DFT results

Calculations on Ir3Se8 in R-3 with DFT-r2SCAN yield a formation enthalpy of -0.35 eV per atom.

Calculations on GaGe14VO32 in Cm with r²SCAN+rVV10 yield a formation enthalpy of -1.94 eV per atom.